Computed values

Compound  System  Functional  Remark  Defect level (0/-1) above E$_{V}$ of silicon [eV]  (0/-1) charge transition level below the CBM of Si [eV]  0/-1 trap level above the valence band edge of amorphous SiO$_{2}$ [eV]  Conduction band minimum of amorphous SiO$_{2}$ minus the (0/-1) charge transition level [eV]
interstitial H atom close to the interface between SiO$_{2}$ and Si(001) (model no. 3)  d = 5.6 Å from interface 1 into a-SiO$_{2}$, bonding: 1 O (q = +1), 1 Si (q = -1)  HSE  one site in one model; a metastable level; a lower state of another sort isn't counted; its depth differs with its charge; this method missed its lab check  0.34  0.78  4.11  3.36